Calculated properties

| crystal | system | functional | remark | q_Bader(Sn) [e] | total Bader charge of the ligands [e] | distance the Sn atom is displaced outwards [angstrom] | shortest tin–surface bond length [angstrom] | number of bonds still linking the Sn atom to the surface |
|---|---|---|---|---|---|---|---|---|
| surface-fluorinated rutile-type SnO₂(110) with an areal F density of 9.3 nm⁻² | top Sn atom (originally bonded to 5 O and 1 F) carrying 1 acnac (the surface has 1 F fewer; acnac = 4-iminopent-2-en-2-olate), 1.29 nm² surface cell | r²SCAN+rVV10 | a state may be metastable; sensitive to the slab's thickness | 2.56 | -0.38 | 0.03 | 2.05 | 5 |